Simulation summary

Compound & Symmetry & System & Functional & Frequency at which the normalised accumulated lattice thermal conductivity for 100 nm crystallites reaches 50% [cm-1] & Frequency at which the normalised accumulated lattice thermal conductivity for 100 nm crystallites reaches 90% [cm-1] \\
\hline
CdHPO$_{3}$ (cadmium phosphite) & R$\bar{3}$, no. 148 & at a temperature of 600 K & DFT (r2SCAN) & 42 & 119 \\
Ag2MgSiS4 & I-4 & at 300 K & DFT (r2SCAN) & 41 & 238 \\
B1 Nd3 O9 W1 & P6$_{3}$, no. 173 & at a temperature of 300 K & DFT (r2SCAN) & 54 & 176 \\
Bi1 Ga1 Se5 Sr2 & Cmc2$_{1}$, no. 36 & at a temperature of 300 K & r2SCAN+rVV10 & 41 & 124 \\